Computed values

compound, symmetry, case, method, remark, result
Al2PAs, P3m1, +2.4% biaxial strain in the (0001) plane, GFN1-xTB (tight binding), -, E_strained − E_unstrained 10.87 meV per atom; mean in-plane stress σ∥ (positive = tensile) 3.216 GPa
HgZn2Se2Te, #8, [100]–[010] shear strain: +0.75%, LDA, -, E_strained − E_unstrained 0.080 meV per atom; shear stress σs 0.147 GPa
HgZnSeTe, #156, biaxially strained by -1.5% in the (001) plane, r²SCAN, -, E_strained − E_unstrained 3.642 meV per atom; mean in-plane stress σ∥ (positive = tensile) -1.354 GPa
AlScN2, #166, [1-100]–[11-20] shear strain: +2.25%, r²SCAN, -, E_strained − E_unstrained 2.769 meV per atom; shear stress σs 4.011 GPa
HgCuAgGeSe4, #82, biaxially strained by -0.5% in the (100) plane, r²SCAN, -, E_strained − E_unstrained 0.195 meV per atom; mean in-plane stress σ∥ (positive = tensile) -0.261 GPa
Cu2CdSnSSe3, Cm, +2% uniaxial strain along [010], r²SCAN, -, E_strained − E_unstrained 2.020 meV per atom; uniaxial stress σ (positive in tension) 1.361 GPa
Sn2AlAg3Sr6, #5, under uniaxial strain of -1% in the [001] direction, SevenNet-0 (machine-learned potential), -, E_strained − E_unstrained 0.335 meV per atom; uniaxial stress σ (positive in tension) -0.313 GPa
Hg4CdMg2S7, #160, biaxially strained by +1% in the (0001) plane, r²SCAN, -, E_strained − E_unstrained 1.519 meV per atom; mean in-plane stress σ∥ (positive = tensile) 0.968 GPa
In6Ir, #123, biaxially strained by +1.5% in the (110) plane, HISS, -, E_strained − E_unstrained 3.025 meV per atom; mean in-plane stress σ∥ (positive = tensile) 1.119 GPa
rock-salt SrO, Fm-3m, -0.8% uniaxial strain along [111], r2SCAN+D4, -, E_strained − E_unstrained 0.472 meV per atom; uniaxial stress σ (positive in tension) -1.099 GPa
RbNbSe3, Cmc21, +2% biaxial strain in the (001) plane, SOGGA11, doubtful: it relaxed to a cell whose proportions differ from the given one's by over 8%, E_strained − E_unstrained 1.744 meV per atom; mean in-plane stress σ∥ (positive = tensile) 0.532 GPa
CsSnGaF6, P1, "-3.6% uniaxial strain along [001], other dimensions held", r²SCAN, doubtful, E_strained − E_unstrained 1.525 meV per atom; uniaxial stress σ (positive in tension) -0.762 GPa
BiMgO3, #148, biaxially strained by +2% in the (10-10) plane, WC, -, E_strained − E_unstrained 7.422 meV per atom; mean in-plane stress σ∥ (positive = tensile) 4.362 GPa
AlYF6, #225, biaxially strained by +3% in the (001) plane, PBEsol, -, E_strained − E_unstrained 21.20 meV per atom; mean in-plane stress σ∥ (positive = tensile) 6.723 GPa
SnB2TiO6, #148, biaxially strained by -0.8% in the (11-20) plane, r2SCAN+rVV10, -, E_strained − E_unstrained 1.050 meV per atom; mean in-plane stress σ∥ (positive = tensile) -1.934 GPa
SiC (silicon carbide), #187, "-3% [0001] uniaxial strain, lateral dimensions fixed", GFN1-xTB (tight binding), -, E_strained − E_unstrained 0.916 meV per atom; uniaxial stress σ (positive in tension) -0.644 GPa
Zn4HgTe5, #119, [100]–[001] shear strain: +2.4%, Stillinger-Weber (force field), -, E_strained − E_unstrained 1.096 meV per atom; shear stress σs 0.509 GPa
ZnN6, P21/c, "+1.5% biaxial strain in the (100) plane, other dimensions held", rVV10, -, E_strained − E_unstrained 0.960 meV per atom; mean in-plane stress σ∥ (positive = tensile) 0.691 GPa
BaTeSe2, #99, biaxially strained by +2% in the (001) plane, BEEF-vdW, -, E_strained − E_unstrained 9.402 meV per atom; mean in-plane stress σ∥ (positive = tensile) 2.211 GPa
rhombohedral CuLaO3, -, under uniaxial strain of +1.2% in the [0001] direction, PET-OMat-S (machine-learned potential), -, E_strained − E_unstrained 0.944 meV per atom; uniaxial stress σ (positive in tension) 2.117 GPa
MgO, P42/mnm, -1% uniaxial strain along [110], r²SCAN, -, E_strained − E_unstrained 0.614 meV per atom; uniaxial stress σ (positive in tension) -1.441 GPa
β-aluminum titanate, -, biaxially strained by -0.75% in the (100) plane, PET-MAD-S 1.6 (machine-learned potential), -, E_strained − E_unstrained 1.133 meV per atom; mean in-plane stress σ∥ (positive = tensile) -2.421 GPa
Al2InYN4, #82, biaxially strained by +4.5% in the (001) plane, r²SCAN, -, E_strained − E_unstrained 14.98 meV per atom; mean in-plane stress σ∥ (positive = tensile) 3.493 GPa
Zn2MgO3, #156, biaxially strained by +1% in the (0001) plane, PET-OMAD-S+D3(BJ) (machine-learned potential), -, E_strained − E_unstrained 1.768 meV per atom; mean in-plane stress σ∥ (positive = tensile) 2.398 GPa
Sn2GeSe3, #156, biaxially strained by +1.6% in the (11-20) plane, LDA, -, E_strained − E_unstrained 3.749 meV per atom; mean in-plane stress σ∥ (positive = tensile) 1.447 GPa
Mg2SO, #65, [010]–[100] shear strain: +5.4%, OFR2, -, E_strained − E_unstrained 2.023 meV per atom; shear stress σs 0.734 GPa
CuMoTi, #129, "under biaxial strain of +1.5% in the (100) plane, other dimensions fixed", PET-MAD-S 1.6 (machine-learned potential), -, E_strained − E_unstrained 6.677 meV per atom; mean in-plane stress σ∥ (positive = tensile) 4.816 GPa
SbS, #164, [11-20]–[0001] shear strain: +2.25%, PET-OMat-S+D3(BJ) (machine-learned potential), -, E_strained − E_unstrained 0.804 meV per atom; shear stress σs 0.449 GPa
Bi2MgTe4, #166, [0001]–[1-100] shear strain: +2.4%, r2SCAN+D3(BJ), -, E_strained − E_unstrained 1.216 meV per atom; shear stress σs 0.514 GPa
Cd3Mg2SeTe4, #160, biaxially strained by +2.4% in the (10-10) plane, PET-MAD-S 1.6 (machine-learned potential), -, E_strained − E_unstrained 6.970 meV per atom; mean in-plane stress σ∥ (positive = tensile) 1.382 GPa
Sn2BaTl2Te4, #12, "+3% [010] uniaxial strain, lateral dimensions fixed", PBEsol, -, E_strained − E_unstrained 4.785 meV per atom; uniaxial stress σ (positive in tension) 1.429 GPa
YWN3, R3c, -1% uniaxial strain along [11-20], PET-OMat-S+D3(BJ) (machine-learned potential), -, E_strained − E_unstrained 0.681 meV per atom; uniaxial stress σ (positive in tension) -1.953 GPa